Computed values

Within r2SCAN+rVV10, SbAs (C2/m) is found to have a resistivity × MFP, worst axis of 287 ×10⁻¹⁶ Ω m².
Au8ScZn4 (I4/mmm) was studied in r²SCAN, where its resistivity × MFP, worst axis equals 15.5 ×10⁻¹⁶ Ω m².
Within r²SCAN, In3Sr2Y (Cmmm) is found to have a resistivity × MFP, worst axis of 26.7 ×10⁻¹⁶ Ω m².
Within r²SCAN, Au3IrY4 (P4/mmm) is found to have a resistivity × MFP, worst axis of 13.6 ×10⁻¹⁶ Ω m².
Cu2GaLaP (I4mm) was studied in r²SCAN, where its resistivity × MFP, worst axis equals 28.5 ×10⁻¹⁶ Ω m².
Within r²SCAN, Sr2LaAu (P4mm) is found to have a resistivity × MFP, worst axis of 200 ×10⁻¹⁶ Ω m².
Ba4SrAu2 (Ima2) was studied in r²SCAN, where its resistivity × MFP, worst axis equals 64.8 ×10⁻¹⁶ Ω m² and its charge-current spin polarization Pj equals -15 %.
Within r²SCAN, Ga5Zn2 (C2/c) is found to have a resistivity × MFP, worst axis of 10.9 ×10⁻¹⁶ Ω m².
BiPd2Y2 (P4/mbm) was studied in r²SCAN, where its resistivity × MFP, worst axis equals 22.0 ×10⁻¹⁶ Ω m².
Within r2SCAN+U, Co2Cr3Mn3O16 (Cm) is found to have a resistivity × MFP, worst axis of 364 ×10⁻¹⁶ Ω m² and a charge-current spin polarization Pj of 100 %.
As3Ba2Si (Cmce) was studied in r2SCAN+rVV10, where its resistivity × MFP, worst axis equals 152 ×10⁻¹⁶ Ω m².
AuMnNi2 (P4/mmm) was studied in r²SCAN, where its resistivity × MFP, worst axis equals 10.0 ×10⁻¹⁶ Ω m² and its charge-current spin polarization Pj equals 64 %.
CCeSi2W2 (P4/mmm) was studied in r²SCAN, where its resistivity × MFP, worst axis equals 27.2 ×10⁻¹⁶ Ω m².
Cu6Ga5Sr3 (Immm) was studied in r²SCAN, where its resistivity × MFP, worst axis equals 22.1 ×10⁻¹⁶ Ω m².
Cr2MnGeN (Pmm2) was studied in r²SCAN, where its resistivity × MFP, worst axis equals 27.9 ×10⁻¹⁶ Ω m².
C3Cl4La8N (R-3m) was studied in r²SCAN, where its resistivity × MFP, worst axis equals 104 ×10⁻¹⁶ Ω m².
Sc8RhCu2 (C2/m) was studied in r²SCAN, where its resistivity × MFP, worst axis equals 67.6 ×10⁻¹⁶ Ω m².
Within r²SCAN, Si2Te2Zr5 (Cmce) is found to have a resistivity × MFP, worst axis of 84.7 ×10⁻¹⁶ Ω m².
Within r²SCAN, Fe4Ir5V4 (I4/m) is found to have a resistivity × MFP, worst axis of 25.3 ×10⁻¹⁶ Ω m² and a charge-current spin polarization Pj of -24 %.
LaPd5Sn2 (Immm) was studied in r²SCAN, where its resistivity × MFP, worst axis equals 22.9 ×10⁻¹⁶ Ω m².
Within r²SCAN, C4ScTa5 (C2/m) is found to have a resistivity × MFP, worst axis of 30.5 ×10⁻¹⁶ Ω m².
Within r²SCAN, Ga6HfV6 (Immm) is found to have a resistivity × MFP, worst axis of 30.1 ×10⁻¹⁶ Ω m² and a charge-current spin polarization Pj of -8 %.
Cu2InSc (P6_3/mmc) was studied in r²SCAN, where its resistivity × MFP, worst axis equals 16.1 ×10⁻¹⁶ Ω m².
Within r²SCAN, Rh2S3Sn (P-3m1) is found to have a resistivity × MFP, worst axis of 77.7 ×10⁻¹⁶ Ω m².